First-principles data

Within DFT (LDA), MgLu3O (Pm-3m) is found to have a density of states within about 0.2 eV of the Fermi level of 0.560 states/eV per atom.
V6C3N (R3) was studied in DFT-HSE06, where its density of states within about 0.2 eV of the Fermi level equals 0.485 states/eV per atom.
La2SbTe (R-3m) was studied in r²SCAN+SOC, where its density of states within about 0.2 eV of the Fermi level equals 0.460 states/eV per atom and its mean Fermi velocity equals 5.950 10⁵ m/s.
the Lu-Au-Zn compound Lu2AuZn (Pm) was studied in WC, where its density of states within about 0.2 eV of the Fermi level equals 0.658 states/eV per atom and its mean Fermi velocity equals 3.342 10⁵ m/s.
Within DFT-r2SCAN, the Ba-La-Fe compound BaLa2Fe (R3m) is found to have a density of states within about 0.2 eV of the Fermi level of 0.983 states/eV per atom and a mean Fermi velocity of 2.540 10⁵ m/s.
the strontium gold copper silicide SrAuCuSi2 (I-4m2) was studied in DFT-PBEsol, where its density of states within about 0.2 eV of the Fermi level equals 0.311 states/eV per atom, its shear modulus (Hill average) equals 53.74 GPa, its Young's modulus (Hill average) equals 136.3 GPa, its elastic constant C11 equals 170.4 GPa, its elastic constant C12 equals 37.39 GPa and its elastic constant C13 equals 73.56 GPa.
Within DFT (LDA), the zinc zirconium nitride Zn2ZrN2 (P-3m1) (on the lattice of Mg2ZrN2) is found to have a density of states within about 0.2 eV of the Fermi level of 0.131 states/eV per atom.
the silver hydride AgH (P63/mmc) was studied in DFT-r2SCAN, where its density of states within about 0.2 eV of the Fermi level equals 0.122 states/eV per atom.
Within DFT (LDA), the Ca-Pd-Ag compound Ca3PdAg2 (P4/mmm) (remark: doubtful) is found to have a density of states within about 0.2 eV of the Fermi level of 0.512 states/eV per atom.
Within DFT-PBEsol, the La-Ru-Pd compound La2RuPd (Amm2) is found to have a density of states within about 0.2 eV of the Fermi level of 0.514 states/eV per atom, a mean Fermi velocity of 3.675 10⁵ m/s, a shear modulus (Hill average) of 19.01 GPa, a Young's modulus (Hill average) of 52.58 GPa, a Drude plasma energy (mean over directions) of 3.091 eV and a resistivity times mean free path, ρλ (mean over directions) of 21.91 10⁻¹⁶ Ω m².
the nickel vanadium telluride NiV2Te4 (C2/m) was studied in DFT-PBEsol, where its density of states within about 0.2 eV of the Fermi level equals 0.803 states/eV per atom.
the yttrium bismuth oxide Y2BiO2 (I4/mmm) (+4.5% uniaxial strain along [100], other dimensions held) was studied in AM05, where its density of states within about 0.2 eV of the Fermi level equals 0.131 states/eV per atom.
LaIr2Ga2 (I4/mmm) was studied in vdW-DF, where its density of states within about 0.2 eV of the Fermi level equals 0.454 states/eV per atom.
Ba2CuAu (P63/mmc) (-0.75% uniaxial strain along [1-100]) was studied in DFT-r2SCAN, where its density of states within about 0.2 eV of the Fermi level equals 0.653 states/eV per atom, its energy relative to the unstrained cell equals 0.285 meV/atom and its uniaxial stress, positive in tension equals -0.285 GPa.
HfTiNbCu (P4mm) was studied in vdW-DF3-opt1, where its density of states within about 0.2 eV of the Fermi level equals 1.113 states/eV per atom and its mean Fermi velocity equals 3.303 10⁵ m/s.
Within DFT-PBEsol, the Ta-Mn-Ru compound TaMn4Ru (F-43m) is found to have a density of states within about 0.2 eV of the Fermi level of 0.951 states/eV per atom.
Within DFT-HSE06, W4Nb3Mo (Cm) (-0.75% biaxial strain in the (001) plane) is found to have a density of states within about 0.2 eV of the Fermi level of 0.424 states/eV per atom, an energy relative to the unstrained cell of 1.816 meV/atom and a mean in-plane stress, positive in tension of -2.570 GPa.
the scandium zinc silicide Sc4Zn3Si (R-3m) was studied in revTPSS, where its density of states within about 0.2 eV of the Fermi level equals 0.671 states/eV per atom.
Within DFT (LDA), the Ba-Al compound BaAl (Pm-3m) (on the lattice of BaMg) is found to have a density of states within about 0.2 eV of the Fermi level of 0.946 states/eV per atom and a mean Fermi velocity of 4.323 10⁵ m/s.
ScGe2 (Cmcm) (-1% biaxial strain in the (001) plane) was studied in DFT-HSE06, where its density of states within about 0.2 eV of the Fermi level equals 0.311 states/eV per atom, its energy relative to the unstrained cell equals 1.984 meV/atom and its mean in-plane stress, positive in tension equals -1.790 GPa.
Within BLYP, Ti3PtB4 (Pmmm) (on the lattice of V3PtB4) is found to have a density of states within about 0.2 eV of the Fermi level of 0.384 states/eV per atom.
Within DFT (LDA), ZrTiPd2Cu2In2 (P-4m2) is found to have a density of states within about 0.2 eV of the Fermi level of 0.476 states/eV per atom.
Within DFT-HSE06, Ba4PC (P2/m) is found to have a density of states within about 0.2 eV of the Fermi level of 0.485 states/eV per atom.
Within DFT-HSE06, the manganese iridium cobalt germanide MnIrCoGe (F-43m) (at 9 GPa) is found to have a density of states within about 0.2 eV of the Fermi level of 0.213 states/eV per atom, a spin polarisation near the Fermi level of 55.65 % and a largest spin moment on one atom of 3.786 μB.
Nb4Ta3Mo2 (P-3m1) was studied in r²SCAN+SOC (remark: doubtful), where its density of states within about 0.2 eV of the Fermi level equals 1.013 states/eV per atom.
the Mg-Hf-Au compound MgHfAu2 (Fm-3m) (on the lattice of MgHfPd2) was studied in WC, where its density of states within about 0.2 eV of the Fermi level equals 0.462 states/eV per atom and its mean Fermi velocity equals 6.774 10⁵ m/s.
Within DFT-HSE06, the Pt-Ni-Cu-Al compound PtNiCuAl3 (P3m1) is found to have a density of states within about 0.2 eV of the Fermi level of 0.190 states/eV per atom, a shear modulus (Hill average) of 66.02 GPa, a Young's modulus (Hill average) of 174.6 GPa, an elastic constant C11 of 278.3 GPa, an elastic constant C12 of 116.2 GPa and an elastic constant C13 of 92.23 GPa.
Within optB86b-vdW, ReWS3Te (P3m1) (+3.38% shear strain between [0001] and [1-100]) is found to have a density of states within about 0.2 eV of the Fermi level of 0.360 states/eV per atom, an energy relative to the unstrained cell of 0.904 meV/atom and a shear stress of 0.414 GPa.
the Ba-Al-Sn compound BaAl2Sn2 (I4/mmm) was studied in TM, where its density of states within about 0.2 eV of the Fermi level equals 0.329 states/eV per atom.
the strontium lutetium tungsten oxide Sr2LuWO6 (C2/m) was studied in DFT-HSE06, where its density of states within about 0.2 eV of the Fermi level equals 0.300 states/eV per atom.
the zirconium nickel silicide ZrNiSi (P4/nmm) was studied in DFT-r2SCAN, where its density of states within about 0.2 eV of the Fermi level equals 0.548 states/eV per atom, its Drude plasma energy (mean over directions) equals 3.104 eV, its Drude plasma energy (in the basal plane) equals 3.411 eV, its Drude plasma energy (along c) equals 2.371 eV, its resistivity times mean free path, ρλ (mean over directions) equals 17.35 10⁻¹⁶ Ω m² and its resistivity times mean free path, ρλ (in the basal plane) equals 13.72 10⁻¹⁶ Ω m².
the Ru-Co-Pt-Ni compound Ru2Co2PtNi (P4/mmm) was studied in HLE17 (remark: doubtful), where its density of states within about 0.2 eV of the Fermi level equals 0.940 states/eV per atom, its spin polarisation near the Fermi level equals 3.46 % and its largest spin moment on one atom equals 1.919 μB.